Crystal, Symmetry, Method, Result
Ba1 Bi1 S2 Te1, "C2, monoclinic", r²SCAN+rVV10, density 5.86 g/cm³; cohesive energy 3.83 eV/atom; states at Fermi level 0.093 per eV per atom
Pd5 Rh2 Ru1, "R3̄m, rhombohedral", GGA-PBE, density 11.79 g/cm³; energy above competing phases 9 meV/atom; cohesive energy 4.59 eV/atom; states at Fermi level 1.62 per eV per atom
Lu2GaAlO6, P31m, HSE06 hybrid DFT, calculated least direct gap 4.89 eV; density 7.80 g/cm³; energy above competing phases 46 meV/atom
La3 Ni1 Sb4 Te2, "P4/nmm, tetragonal", r2SCAN meta-GGA, volume 28.9 Å³ per atom
Be1 Os3 W2, "P6₃/mmc, hexagonal", r2SCAN meta-GGA, energy of formation 0.16 eV per atom
Li1 Ni3 O6, "C2/m, monoclinic", r²SCAN+U, density 4.65 g/cm³; energy above competing phases 60 meV/atom
KSrCl3, Pnma, HSE06 hybrid DFT, calculated least direct gap 6.69 eV
F6 Hg1 K2 Pd1, "Fm3̄m, cubic", HSE06 hybrid DFT, net moment 0.00 μB per atom
Li5CSe2, C2/m, "PBEsol, harmonic", "lowest optical phonon at Γ (negative if imaginary) by PBEsol -81 cm⁻¹; highest phonon at Γ without the LO shift by PBEsol 1877 cm⁻¹; lowest phonon among the waves that double the cell (negative if imaginary) by PBEsol -112 cm⁻¹; most imaginary phonon (negative, or 0 if there is none) by PBEsol -112 cm⁻¹; top of the phonon spectrum by PBEsol 1879 cm⁻¹"
Cs2 Cu2 Se4 Sn1, "C222, orthorhombic", HSE06 hybrid DFT, calculated least direct gap 1.85 eV; density 5.04 g/cm³; energy above competing phases 51 meV/atom
B2 Ca1 S4, "I4̄, tetragonal", r2SCAN meta-GGA, net moment 0.00 μB per atom
Al2 Eu1 Zn2, "I4/mmm, tetragonal", r2SCAN meta-GGA, density 5.76 g/cm³; energy above competing phases -72 meV/atom; cohesive energy 2.86 eV/atom; states at Fermi level 0.48 per eV per atom
K2GeSe3, P-1, HSE06 hybrid DFT, energy of formation -0.97 eV per atom
LaYOs4P4, P4/mmm, r2SCAN meta-GGA, energy of formation -0.87 eV per atom
Br1 Cl3 Rb1, "I4/mmm, tetragonal", r2SCAN meta-GGA, volume 33.6 Å³ per atom
Cu1 Mn1 O4 Zn1, "Imma, orthorhombic", r2SCAN meta-GGA, energy of formation -1.57 eV per atom